Calculations on ScAu<sub>4</sub>In (Cmmm) (lattice fixed to that of YAu<sub>4</sub>In) with PBEsol yield a D(E) averaged from about 0.2 eV below to about 0.2 eV above E<sub>F</sub> of 0.358 states/eV per atom, a direction-averaged Drude plasma frequency of 4.833 eV and a product of resistivity and electron mean free path, averaged over directions of 15.23 10⁻¹⁶ Ω m².

Calculations on WV2C2 (R-3m) with PBEsol yield a D(E) averaged from about 0.2 eV below to about 0.2 eV above E<sub>F</sub> of 0.720 states/eV per atom, a Hill-averaged shear modulus G<sub>H</sub> of 142.4 GPa, a modulus of elasticity (Hill average) of 362.8 GPa, a c<sub>11</sub> of 507.3 GPa, a c<sub>12</sub> of 127.5 GPa and a c<sub>13</sub> of 174.9 GPa.

With AM05, we obtain for VSi<sub>2</sub> (Fddd) (under biaxial strain of -1.5% in the (100) plane) a D(E) averaged from about 0.2 eV below to about 0.2 eV above E<sub>F</sub> of 0.510 states/eV per atom, an E<sub>strain</sub> of 8.418 meV per atom and an average in-plane stress (tensile positive) of -7.460 GPa.

With LDA, we obtain for TaIrPtNi (I-4m2) a D(E) averaged from about 0.2 eV below to about 0.2 eV above E<sub>F</sub> of 0.726 states/eV per atom and an average band velocity magnitude at E<sub>F</sub> of 3.374 10⁵ m/s.

With PBEsol, we obtain for PdPtNi<sub>2</sub>GeSi (P4mm) (-1.6% strain applied along the [110] axis) a D(E) averaged from about 0.2 eV below to about 0.2 eV above E<sub>F</sub> of 0.182 states/eV per atom, an E<sub>strain</sub> of 2.673 meV per atom and a uniaxial stress (tension positive) of -4.195 GPa.

With LDA, we obtain for NbMoCu<sub>6</sub> (P4/mmm) (lattice fixed to that of NbMoAl<sub>6</sub>) a D(E) averaged from about 0.2 eV below to about 0.2 eV above E<sub>F</sub> of 1.304 states/eV per atom, a spin polarization near E<sub>F</sub> of 10.33 % and a largest on-site spin moment of 0.728 μB.

Calculations on PdAgC<sub>2</sub> (R-3m) with HSE06 yield a D(E) averaged from about 0.2 eV below to about 0.2 eV above E<sub>F</sub> of 0.340 states/eV per atom and an average band velocity magnitude at E<sub>F</sub> of 5.069 10⁵ m/s.

With MGGAC, we obtain for HfNbC<sub>2</sub> (R-3m) (under biaxial strain of +3% in the (11-20) plane) (remark: doubtful: the average over energy may be far from the value at the Fermi level itself, and can even change the other way) a D(E) averaged from about 0.2 eV below to about 0.2 eV above E<sub>F</sub> of 0.318 states/eV per atom.

With r2SCAN, we obtain for Ta<sub>2</sub>NbGe<sub>6</sub> (C222) a D(E) averaged from about 0.2 eV below to about 0.2 eV above E<sub>F</sub> of 0.375 states/eV per atom.

Calculations on PdCu<sub>4</sub>Sb (F-43m) (under 4 GPa pressure) with r²SCAN+rVV10 yield a D(E) averaged from about 0.2 eV below to about 0.2 eV above E<sub>F</sub> of 0.375 states/eV per atom.

Calculations on Al<sub>5</sub>Ge<sub>3</sub> (P1) with LDA yield a D(E) averaged from about 0.2 eV below to about 0.2 eV above E<sub>F</sub> of 0.276 states/eV per atom.

With LDA, we obtain for Ti2NiAg (P4mm) a D(E) averaged from about 0.2 eV below to about 0.2 eV above E<sub>F</sub> of 0.608 states/eV per atom and an average band velocity magnitude at E<sub>F</sub> of 3.320 10⁵ m/s.

With r²SCAN+rVV10, we obtain for TiCo<sub>7</sub> (Fm-3m) (remark: doubtful) a D(E) averaged from about 0.2 eV below to about 0.2 eV above E<sub>F</sub> of 0.522 states/eV per atom, a spin polarization near E<sub>F</sub> of -69.05 % and a largest on-site spin moment of 2.025 μB.

With LDA, we obtain for Nb<sub>5</sub>In (P4/mmm) (under biaxial strain of +3.6% in the (001) plane) a D(E) averaged from about 0.2 eV below to about 0.2 eV above E<sub>F</sub> of 0.798 states/eV per atom.

Calculations on LaPt<sub>3</sub>Cu<sub>2</sub> (P6/mmm) with r2SCAN yield a D(E) averaged from about 0.2 eV below to about 0.2 eV above E<sub>F</sub> of 0.441 states/eV per atom, a direction-averaged Drude plasma frequency of 4.427 eV, an unscreened plasma energy in the basal plane of 3.938 eV, a free-carrier plasma energy in the c direction of 5.272 eV, a product of resistivity and electron mean free path, averaged over directions of 14.68 10⁻¹⁶ Ω m² and a resistivity–mean free path product in the basal plane of 17.27 10⁻¹⁶ Ω m².

With LDA, we obtain for Cu3PSe4 (P-43m) (-0.5% biaxial strain in the (001) plane) a D(E) averaged from about 0.2 eV below to about 0.2 eV above E<sub>F</sub> of 0.368 states/eV per atom.

Calculations on V<sub>2</sub>Ni (Fmmm) with LDA yield a D(E) averaged from about 0.2 eV below to about 0.2 eV above E<sub>F</sub> of 1.001 states/eV per atom and an average band velocity magnitude at E<sub>F</sub> of 3.348 10⁵ m/s.

Calculations on TiWRu<sub>2</sub> (Cmcm) with PBEsol yield a D(E) averaged from about 0.2 eV below to about 0.2 eV above E<sub>F</sub> of 0.942 states/eV per atom, a Hill-averaged shear modulus G<sub>H</sub> of 91.52 GPa, a modulus of elasticity (Hill average) of 247.1 GPa, a Hill-averaged Poisson ratio of 0.350, a polycrystalline longitudinal sound velocity of 5.625 km/s and a speed of sound (shear waves, polycrystal) of 2.703 km/s.

Calculations on Y<sub>3</sub>Al (Pm-3m) with HSE12s yield a D(E) averaged from about 0.2 eV below to about 0.2 eV above E<sub>F</sub> of 0.988 states/eV per atom and an average band velocity magnitude at E<sub>F</sub> of 3.936 10⁵ m/s.

Calculations on HfRhPdCu (Pmmm) with HSE06 yield a D(E) averaged from about 0.2 eV below to about 0.2 eV above E<sub>F</sub> of 0.168 states/eV per atom and an average band velocity magnitude at E<sub>F</sub> of 4.297 10⁵ m/s.

Calculations on NaCu<sub>2</sub> (Fd-3m) with HSE06 yield a D(E) averaged from about 0.2 eV below to about 0.2 eV above E<sub>F</sub> of 0.245 states/eV per atom, a Hill-averaged shear modulus G<sub>H</sub> of 29.67 GPa, a modulus of elasticity (Hill average) of 75.31 GPa, a c<sub>11</sub> of 89.05 GPa, a c<sub>12</sub> of 37.09 GPa and a c<sub>44</sub> of 32.41 GPa.

With HSE06+D3(BJ), we obtain for NbSnSSe<sub>3</sub> (P3m1) a D(E) averaged from about 0.2 eV below to about 0.2 eV above E<sub>F</sub> of 0.469 states/eV per atom.

Calculations on TiPdCuGa (F-43m) with r2SCAN yield a D(E) averaged from about 0.2 eV below to about 0.2 eV above E<sub>F</sub> of 0.435 states/eV per atom and an average band velocity magnitude at E<sub>F</sub> of 3.580 10⁵ m/s.

Calculations on TaWCo<sub>6</sub> (P4/mmm) with vdW-DF3-opt2 yield a D(E) averaged from about 0.2 eV below to about 0.2 eV above E<sub>F</sub> of 0.903 states/eV per atom.